Computed values

| Compound | Case | Functional | Remark | Ea relative to separately adsorbed reactants [eV] |
|---|---|---|---|---|
| surface reaction Zn(C2H5)(ads) + H(ads) → Zn(ads) + C2H6(ads) on Mo(110) | - | r²SCAN+rVV10//rev-vdW-DF2 | the same calculation in rev-vdW-DF2 missed its lab check; only an estimate, as no saddle converged | 0.96 |
| the reaction MoBr4* + SiH3* → MoBr3* + SiH3Br* on Si-terminated tetragonal MoSi2(112) | - | optB88-vdW//rev-vdW-DF2 | the same calculation in rev-vdW-DF2 missed its lab check; only an estimate, as no saddle converged | 0.47 |
| elementary step CH3C(O)CHCHCHC* + O* → CH2C(O)CHCHCHC* + OH* on Rh(211) | - | RPBE//rev-vdW-DF2 | the barrier may be too low, as DFT didn't follow the whole path | 1.60 |
| H2O* + I* -> HI* + OH* on Ni/Si-terminated NiSi (111) | - | r²SCAN+rVV10//rev-vdW-DF2 | the same calculation in rev-vdW-DF2 missed its lab check | 0.76 |
| reaction Ru(dmpd)* + O* → Ru(CH3C(CH2)CHC(CH2)CH2)* + OH* on Ru(10-15) | dmpd: 2,4-dimethylpentadienyl | rev-vdW-DF2 | this method missed its lab check | 1.74 |
| the reaction ScCp2Cl* + Al(CH3)2Cl* → ScCp2* + Al(CH3)2Cl2* on Al/Sc-terminated Al3Sc(111) | - | RPBE//rev-vdW-DF2 | the path may rise further; only an estimate, as no saddle converged; further bonds break past the saddle | 0.92 |
| H2O(a) + F(a) → HF(a) + OH(a) on tetragonal WSi2(112) (Si-terminated) | - | optB88-vdW//rev-vdW-DF2 | the same calculation in rev-vdW-DF2 missed its lab check; the surface itself rearranges | 0.57 |
| reaction Ir(Me-amd)(CO)2* + H* → Ir(CO)2* + HMe-amd* on Al/Ir-terminated IrAl(110) | HMe-amd: N,N'-dimethylacetamidine, Me-amd: N,N'-dimethylacetamidinate | RPBE//rev-vdW-DF2 | the saddle is only one stage's, and another may be higher; DFT didn't follow the whole path | 0.96 |
| elementary step Mo(NH2)F2* + H* → Mo(NH2)F* + HF* on β-Mo2N(001) with mixed Mo/N termination | - | optB88-vdW//rev-vdW-DF2 | the same calculation in rev-vdW-DF2 missed its lab check | 1.62 |
| elementary step CH3N(CH2)CHC(CH2)O* + O* → CH2N(CH2)CHC(CH2)O* + OH* on Cu(111) | - | r²SCAN+rVV10//rev-vdW-DF2 | the same calculation in rev-vdW-DF2 missed its lab check | 0.58 |
| elementary step WOCl4* + Al* → WOCl3* + AlCl* on W(110) | - | RPBE//rev-vdW-DF2 | the barrier may be too low, as DFT didn't follow the whole path | 0.41 |
| reaction Ir(hfac)(CO)2* + O* → Ir(CO)2* + CF3C(O)2CHC(CF3)O* on Ir(111) | hfac: hexafluoroacetylacetonate | r²SCAN+rVV10//rev-vdW-DF2 | the same calculation in rev-vdW-DF2 missed its lab check; only an estimate, as no saddle converged | 2.26 |
| NH3* + Cl* -> NH2* + HCl* on Al/Rh-terminated RhAl (110) | - | RPBE//rev-vdW-DF2 | only an estimate, as no saddle converged | 1.56 |
| Langmuir–Hinshelwood step H2O* + O* → 2 OH* on the Al termination of Al3Ti(110) | - | optB88-vdW//rev-vdW-DF2 | the same calculation in rev-vdW-DF2 missed its lab check | 0.17 |
| reaction SiH4* + Cl* → SiH3* + HCl* on Co/Si-terminated CoSi(100) precovered with 8.5 Cl per nm² | periodic surface cell of 1.17 square nanometres | rev-vdW-DF2 | this method missed its lab check on clean surfaces' barriers; the surface itself rearranges; the layer rearranges into a higher form than its reference, and a lower one may exist; the barrier may be too high, as the path starts above the reactants' lowest state | 1.94 |
| step MoCl2* + H* → MoCl* + HCl* on Mo5Si3(110) with Si termination | - | rev-vdW-DF2 | this method missed its lab check; only an estimate, as no saddle converged | 2.20 |